Calculated properties

trigonal Mo1 S1 Se3 Ti1 (P3m1) by MACE-MPA-0 (machine-learned potential) (remark: doubtful: it includes the strain energy of another functional's geometry) -> formation energy -0.84 eV per atom
orthorhombic CoAs$_{2}$ (cobalt diarsenide) (Pnnm) by DFT (PBE) -> formation energy -0.30 eV per atom; vs experiment: formation enthalpy = -22 kcal/mol (marcasite, 298 K)
hexagonal Dy-Fe-Pd compound DyFePd$_{4}$ (P-6m2) by PET-OMat-S (machine-learned potential) -> formation energy -0.37 eV per atom
ilmenite CdSnO3 (R-3) by DFT (PBE) -> formation energy -1.43 eV per atom